Computed values

We ran DD-r2SCAN on a pair made of substitutional Sn on the Ga site and substitutional Be on the Ga site (Sn_Ga–Be_Ga) in zinc-blende gallium(III) arsenide (minimum-energy configuration at every charge state) and found that its algebraically smallest eigenvalue of Pij, the elastic dipole tensor, in the 0 charge state (positive if the crystal expands) is -0.7 eV, its P2 (q = 0), elastic dipole tensor eigenvalue with P1 ≤ P2 ≤ P3 (positive for expansion) is -0.7 eV and its maximum eigenvalue of the elastic dipole tensor Pij for q = 0 (positive = expansive) is -0.6 eV.
We ran r²SCAN on a pair made of substitutional W on the Hf site and substitutional La on the Hf site (W_Hf–La_Hf) in monoclinic hafnium dioxide (space group P21/c) (minimum-energy configuration at every charge state) (remark: the supercell may bias an open shell's anisotropy; not checked against measurements) and found that its minimum principal component of the elastic dipole tensor, charge state -1, Fermi level at the valence band maximum (positive for expansion) is 12.4 eV, its median eigenvalue of Pij for q = -1 and EF = Ev (positive = lattice expansion) is 15.1 eV and its elastic dipole tensor, max. principal value (q = -1, EF at VBM, > 0 for expansion) is 22.4 eV.
We ran HSE06 on a pair made of substitutional Y on the Zr site and substitutional Ti on the Zr site (Y_Zr–Ti_Zr) in monoclinic zirconium oxide (minimum-energy configuration at every charge state) (remark: not checked against measurements) and found that its minimum principal component of the elastic dipole tensor, charge state -1, Fermi level at the valence band maximum (positive for expansion) is -3.0 eV, its median eigenvalue of Pij for q = -1 and EF = Ev (positive = lattice expansion) is 1.5 eV and its elastic dipole tensor, max. principal value (q = -1, EF at VBM, > 0 for expansion) is 8.1 eV.
We ran r²SCAN on a pair made of substitutional B on the Si site and substitutional Al on the Si site (B_Si–Al_Si) in Si2N2O (disilicon dinitride oxide) (space group Cmc21) (minimum-energy configuration at every charge state) (remark: the supercell may bias an open shell's anisotropy; not checked against measurements) and found that its minimum principal component of the elastic dipole tensor, charge state -1, Fermi level at the valence band maximum (positive for expansion) is -2.3 eV, its median eigenvalue of Pij for q = -1 and EF = Ev (positive = lattice expansion) is 1.1 eV and its elastic dipole tensor, max. principal value (q = -1, EF at VBM, > 0 for expansion) is 2.2 eV.
When a pair made of substitutional Mg on the B site and substitutional C on the B site (Mg_B–C_B) in BN (boron nitride) (space group F-43m) (minimum-energy configuration at every charge state) is calculated with HSE06 (remark: not checked against measurements), the algebraically smallest eigenvalue of Pij, the elastic dipole tensor, in the 0 charge state (positive if the crystal expands) is 19.2 eV, the P2 (q = 0), elastic dipole tensor eigenvalue with P1 ≤ P2 ≤ P3 (positive for expansion) is 20.6 eV and the maximum eigenvalue of the elastic dipole tensor Pij for q = 0 (positive = expansive) is 24.2 eV.
We ran HSE06 on a pair made of substitutional Y on the Al site and substitutional Li on the Al site (Y_Al–Li_Al) in wurtzite aluminium nitride (minimum-energy configuration at every charge state) (remark: not checked against measurements) and found that its minimum principal component of the elastic dipole tensor, charge state -1, Fermi level at the valence band maximum (positive for expansion) is 2.9 eV, its median eigenvalue of Pij for q = -1 and EF = Ev (positive = lattice expansion) is 27.9 eV and its elastic dipole tensor, max. principal value (q = -1, EF at VBM, > 0 for expansion) is 29.3 eV.
When a pair made of a Si monovacancy and substitutional Al on the Si site (V_Si–Al_Si) in beta-carborundum (in the lowest-lying minimum on its diffusion path) is calculated with GGA-PBEsol (remark: the pair may not be bound; not checked against measurements), the minimum principal component of the elastic dipole tensor, charge state -1, Fermi level at the valence band maximum (positive for expansion) is -18.5 eV, the median eigenvalue of Pij for q = -1 and EF = Ev (positive = lattice expansion) is -18.4 eV and the elastic dipole tensor, max. principal value (q = -1, EF at VBM, > 0 for expansion) is 9.9 eV.
When a pair made of an interstitial Mn atom and substitutional Au (Mn_i–Au_Si) in diamond cubic elemental silicon (minimum-energy configuration at every charge state) is calculated with DD-r2SCAN, the algebraically smallest eigenvalue of Pij, the elastic dipole tensor, in the 0 charge state (positive if the crystal expands) is 1.6 eV, the P2 (q = 0), elastic dipole tensor eigenvalue with P1 ≤ P2 ≤ P3 (positive for expansion) is 8.6 eV and the maximum eigenvalue of the elastic dipole tensor Pij for q = 0 (positive = expansive) is 10.5 eV.